[vdW-DF-C09] ScGa2AlSb4 (C2/m): density of states N(E) averaged over approximately EF ± 0.2 eV = 0.497 states/eV per atom
[LDA] tetragonal PdPtHf4 (P4/mmm, tetragonal), +1.2% uniaxial strain along [001]: density of states N(E) averaged over approximately EF ± 0.2 eV = 0.586 states/eV per atom
[optPBE-vdW] monoclinic AlIn3N2SbP (Cm, monoclinic): density of states N(E) averaged over approximately EF ± 0.2 eV = 0.127 states/eV per atom
[HSE06] hexagonal Pd2B (P63/mmc, hexagonal): density of states N(E) averaged over approximately EF ± 0.2 eV = 0.412 states/eV per atom
[LDA] rock-salt boron monophosphide: density of states N(E) averaged over approximately EF ± 0.2 eV = 0.382 states/eV per atom, Fermi velocity averaged over the Fermi surface = 10.84 10⁵ m/s
[r²SCAN+rVV10] L12 Ni3Co (Pm-3m), +2.4% biaxial strain in the (001) plane, other dimensions held (remark: doubtful: the cells may be in different spin or electronic states, so their differences needn't come from the stated change): density of states N(E) averaged over approximately EF ± 0.2 eV = 1.139 states/eV per atom, Fermi velocity averaged over the Fermi surface = 2.759 10⁵ m/s, electron spin polarization in an energy window around EF = -76.10 %, largest local magnetic moment (spin contribution) = 2.077 Bohr magnetons, E_strain = 15.04 meV atom⁻¹, ⟨σ∥⟩ (tension positive) = 8.329 GPa; vs experiment: unstrained Ni3Co (Fm-3m): ordered moment 1.9 μB (for Co, neutron diffraction)
[LDA] orthorhombic Zn5Zr (Cmmm, orthorhombic): density of states N(E) averaged over approximately EF ± 0.2 eV = 0.358 states/eV per atom
[WC] rhombohedral NiPt2CoSi2 (R3m, rhombohedral), +1.5% biaxial strain in the (0001) plane: density of states N(E) averaged over approximately EF ± 0.2 eV = 0.344 states/eV per atom
[r²SCAN+SOC] hexagonal Ti2Se (P63/mmc, hexagonal), on the lattice of Ti2S: density of states N(E) averaged over approximately EF ± 0.2 eV = 0.555 states/eV per atom
[BEEF-vdW] D019 WCo3 (P63/mmc), -1% uniaxial strain along [0001]: density of states N(E) averaged over approximately EF ± 0.2 eV = 0.604 states/eV per atom, electron spin polarization in an energy window around EF = -30.89 %, largest local magnetic moment (spin contribution) = 0.397 Bohr magnetons, E_strain = 1.745 meV atom⁻¹, uniaxial stress σ (positive in tension) = -4.670 GPa
[vdW-DF-cx] hexagonal IrZrGe (P-6m2, hexagonal): density of states N(E) averaged over approximately EF ± 0.2 eV = 0.648 states/eV per atom, Fermi velocity averaged over the Fermi surface = 4.409 10⁵ m/s
[LDA] orthorhombic NiMnO2 (Cmmm, orthorhombic), at 4 GPa: density of states N(E) averaged over approximately EF ± 0.2 eV = 0.732 states/eV per atom, electron spin polarization in an energy window around EF = 13.12 %, largest local magnetic moment (spin contribution) = 3.797 Bohr magnetons
[vdW-DF3-opt2] cubic GaCoFeTi (F-43m, cubic): density of states N(E) averaged over approximately EF ± 0.2 eV = 0.193 states/eV per atom, Fermi velocity averaged over the Fermi surface = 2.284 10⁵ m/s
[LDA] hexagonal Al5Ga (P-6m2, hexagonal): density of states N(E) averaged over approximately EF ± 0.2 eV = 0.363 states/eV per atom
[r2SCAN] LaYPd2 (P4/mmm): density of states N(E) averaged over approximately EF ± 0.2 eV = 0.740 states/eV per atom, Fermi velocity averaged over the Fermi surface = 5.044 10⁵ m/s, direction-averaged Drude plasma frequency = 5.504 eV, Drude ħω_p (ab-plane component) = 5.649 eV, bare c-axis plasma frequency ωp,c = 5.203 eV, orientationally averaged ρλ figure of merit = 10.16 10⁻¹⁶ Ω m²
[HSE06] orthorhombic Mn2Ba3O5 (Immm, orthorhombic) (remark: not the ground state): density of states N(E) averaged over approximately EF ± 0.2 eV = 0.108 states/eV per atom, electron spin polarization in an energy window around EF = 17.53 %, largest local magnetic moment (spin contribution) = 3.369 Bohr magnetons